Calculated properties

Q: What does LAK on r2SCAN geometries give for an O atom (bonded to 1 In and 2 Ga at 1.83 to 2.16 Å) (the higher in coupling of 2 such) in amorphous InGaZnO₄ generated with a cooling rate of 3 K/ps (quenched, defect-free, sample ID 1) (remark: such values missed their lab check; a learned potential made the glass)?
A: The quadrupole coupling C_Q of ¹⁷O is 4.01 MHz.

Q: What does r²SCAN give for an O atom (bonded to 2 Ga and 1 Zn at 1.80 to 2.01 Å) in amorphous 1:3:6 indium-gallium-zinc oxide (quenched, defect-free, sample ID 3) (remark: such values missed their lab check; a learned potential made the glass; the sign means little, as η is near 1)?
A: The quadrupole coupling C_Q of ¹⁷O is 5.51 MHz and the field-gradient asymmetry η is 0.92.

Q: What does LAK on r2SCAN geometries give for an O atom (bonded to 2 Ga and 1 Zn; 3.82 Å from the defect) at an O vacancy holding two H (charge +2; as one H on metal and a hydroxyl; the missing O was bonded to 2 In, 1 Ga and 1 Zn; nearest metals Zn at 2.0 Å, Ga at 2.1 Å, In at 2.5 Å, In at 2.9 Å and Ga at 3.2 Å) in amorphous 1:2:1 indium-gallium-zinc oxide (remark: such values missed their lab check; a learned potential made the glass)?
A: The quadrupole coupling C_Q of ¹⁷O is 4.66 MHz.

Task: estimate the r²SCAN result for an O atom (bonded to 1 In and 2 Ga; 3.20 Å from the defect) at an O vacancy holding one H (charge +1; as H on metal; the missing O was bonded to 2 In and 1 Ga; nearest metals Ga at 1.8 Å, In at 2.1 Å, In at 2.2 Å, Ga at 3.1 Å and Ga at 3.2 Å) in amorphous 1:3:2 indium-gallium-zinc oxide (remark: such values missed their lab check; a learned potential made the glass).
Answer: quadrupole coupling C_Q of ¹⁷O 5.45 MHz and field-gradient asymmetry η 0.07

Q: What does r²SCAN give for an O atom (of a hydroxyl; neighbours In at 2.12 Å (which has 6 O), In at 2.20 Å (5 O), Zn at 2.27 Å (5 O); H at 0.987 Å; 0.99 Å from the defect) at interstitial H (charge -1; as a hydroxyl; nearest metals Zn at 2.6 Å, In at 2.7 Å, In at 2.7 Å, In at 2.8 Å and Zn at 3.0 Å) in amorphous In-Ga-Zn oxide (In:Ga:Zn = 2:1:2) (remark: such values missed their lab check; a learned potential made the glass; metals trap two of the electrons, and in HSE06 such forms are almost never as stable as charge +1; includes a lasting rearrangement of the glass)?
A: The quadrupole coupling C_Q of ¹⁷O is -5.45 MHz and the field-gradient asymmetry η is 0.66.

Task: estimate the r2SCAN with semicore states result for an O atom (bonded to 2 In and 1 Ga at 1.84 to 2.11 Å) in amorphous 5:1:3 indium-gallium-zinc oxide (quenched, defect-free, sample ID 4) (remark: such values missed their lab check; a learned potential made the glass).
Answer: quadrupole coupling C_Q of ¹⁷O 4.47 MHz

Q: What does LAK on r2SCAN geometries give for an O atom (bonded to 2 In and 2 Ga at 1.89 to 2.47 Å) in amorphous 3:1:1 indium-gallium-zinc oxide (quenched, defect-free, sample ID 4) (remark: such values missed their lab check; a learned potential made the glass)?
A: The quadrupole coupling C_Q of ¹⁷O is 3.38 MHz.

Task: estimate the r²SCAN result for an O atom (bonded to 1 In, 1 Ga and 2 Zn at 1.88 to 2.37 Å) in amorphous 2:1:1 indium-gallium-zinc oxide (quenched, defect-free, sample ID 6) (remark: such values missed their lab check; a learned potential made the glass).
Answer: quadrupole coupling C_Q of ¹⁷O 2.73 MHz and field-gradient asymmetry η 0.44

Q: What does LAK on r2SCAN geometries give for an O atom (bonded to 3 Ga; 2.91 Å from the defect) at interstitial H (charge -1; as H on metal; nearest metals Ga at 1.6 Å, Ga at 2.1 Å, Ga at 2.8 Å, Ga at 2.8 Å and Ga at 3.5 Å) in amorphous Ga₂O₃ (remark: such values missed their lab check; a learned potential made the glass; usually not the lowest form at this charge)?
A: The quadrupole coupling C_Q of ¹⁷O is 4.54 MHz.

Task: estimate the LAK on r2SCAN geometries result for an O atom (bonded to 4 Zn; 3.41 Å from the defect) at an O vacancy (charge +2; the missing O was bonded to 1 In, 2 Ga and 1 Zn; nearest metals In at 2.2 Å, Ga at 2.2 Å, Ga at 2.4 Å, Zn at 3.1 Å and Ga at 3.2 Å) in amorphous 4:2:3 indium-gallium-zinc oxide (remark: such values missed their lab check; a learned potential made the glass; the structure isn't a minimum in HSE06).
Answer: quadrupole coupling C_Q of ¹⁷O -2.11 MHz

Task: estimate the r²SCAN result for an O atom (neighbours Ga at 1.88 Å (which has 4 O), In at 2.09 Å (6 O), In at 2.16 Å (5 O); 2.43 Å from the defect) at interstitial H (charge -1; as H on metal; nearest metals Ga at 1.6 Å, Ga at 2.4 Å, In at 2.4 Å, Zn at 2.5 Å and Zn at 3.2 Å) in amorphous In-Ga-Zn oxide (In:Ga:Zn = 1:1:2) (remark: such values missed their lab check; a learned potential made the glass; usually not the lowest form at this charge).
Answer: quadrupole coupling C_Q of ¹⁷O 3.32 MHz and field-gradient asymmetry η 0.41